{"formula": "Co6Cu", "sg": "R-3m, rhombohedral", "case": "(11-20) surface plane, film thickness 6.1 Å", "xc": "PBEsol", "mean nearest-neighbour distance [Å]": 2.357, "slab thickness between the outermost nuclei [Å]": 4.909, "minimum interatomic distance [Å]": 2.326}
{"formula": "InGa5P6", "sg": "P3m1, trigonal", "case": "cadmium incorporated on the gallium sublattice (CdGa) (site 3 of 5), substituted fraction x = 1/15", "xc": "PBEsol", "ΔE_sub [eV]": 1.25}
{"formula": "rocksalt AlAs", "sg": "Fm-3m, cubic", "case": "(001) surface plane, film thickness 13.1 Å", "xc": "PBEsol", "work function Φ [eV]": 4.76}
{"formula": "zinc-blende CdSe", "sg": "F-43m", "case": "(110) surface, 11.0 Å film", "xc": "PBEsol", "remark": "doubtful: it includes the strain energy of another functional's geometry", "surface energy [J m-2]": 0.35}